First-principles data

Task: estimate the r2SCAN+rVV10 with HSE06 band edges result for a S self-interstitial (Sᵢ) in rhombohedral KDyS₂ [R-3m].
Answer: unpaired electrons (charge +2) 0.00, unpaired electrons (charge +1) 1, unpaired electrons (charge 0) 0.00 and unpaired electrons (charge -2) 0.00

Task: estimate the r2SCAN with HSE06 band edges result for P at the N position (P(N)) in orthorhombic Ca(N₃)₂ (calcium diazide) [Fddd] (Wyckoff site 16g, x = 0.12, y = 0.12, z = 0.5).
Answer: emission width at 300 K (hole capture at charge -1) 0.85 eV

Task: estimate the HSE06 result for orthorhombic BaMoOF₄(001) surface [Pbcm] (terminated by a half-occupied layer of O, with F beneath, from the bulk band edges).
Answer: ionization potential 5.84 eV

Task: estimate the r2SCAN result for hexagonal Zr₆CoGa₂(10-10) surface [P-62m] (Zr-terminated, with Ga beneath).
Answer: work function 3.74 eV

Task: estimate the HSE06 result for Y on Hf's site next to interstitial H in HfSiO4 [I41/amd] (remark: shallow levels aren't counted).
Answer: highest stable charge 1 e and lowest stable charge -2 e

Q: What does r2SCAN+rVV10 with HSE06 band edges give for Sn on In's site in AgMg2InSe4 [Cm] (in the growth that favours it most) (remark: further charges may be stable)?
A: The formation energy with Fermi level in mid gap is 0.52 eV.

Q: What does HSE06 give for Li at the Ca position (Li(Ca)) in monoclinic Ca₂Ge₃O₈ [C2/m]?
A: The transition level above valence band (+1/0) is 0.74 eV, the transition level below conduction band (+1/0) is 4.32 eV, the transition level above valence band (0/-1) is 1.04 eV and the transition level below conduction band (0/-1) is 4.02 eV.

Q: What does r2SCAN with HSE06 band edges give for Pr at the Li position (Pr(Li)) in orthorhombic LiSi₂N₃ [Cmc2₁] (remark: 4f levels left out)?
A: The transition level above valence band (+2/+1) is 3.92 eV, the transition level below conduction band (+2/+1) is 2.59 eV, the transition level above valence band (+1/0) is 4.69 eV, the transition level below conduction band (+1/0) is 1.81 eV, the transition level above valence band (0/-1) is 5.28 eV and the transition level below conduction band (0/-1) is 1.22 eV.

Q: What does r2SCAN+rVV10 give for trigonal FeOs₂O₈ [P-3]?
A: The layer net moment is 2 μB per formula unit, the layer thickness between outermost nuclei is 7.08 Å, the layer strain when freed is -1.1 %, the layer spacing in the crystal is 6.99 Å and the shortest contact between layers is 2.97 Å.

Task: estimate the r2SCAN result for the (001) surface of CaNiIn2 [Cmcm] (ending in In over CaNi).
Answer: outer atoms move out from slab middle (In) -0.05 Å

Task: estimate the DD-RSH-CAM result for S vacancy in ZnAl2S4 [Fd-3m] (remark: further charges may be stable).
Answer: transition level above valence band (+2/0) 2.41 eV and transition level below conduction band (+2/0) 1.45 eV

Q: What does r2SCAN+rVV10 with HSE06 band edges give for P at the S position (P(S)) in monoclinic Cs₂Ba₃Cu₂Sb₂S₁₀ [C2/m] (Wyckoff 8j, (x, y, z) = (0.06, 0.14, 0.74), defect E_f minimized over growth conditions)?
A: The formation energy with Fermi level in mid gap is 2.18 eV.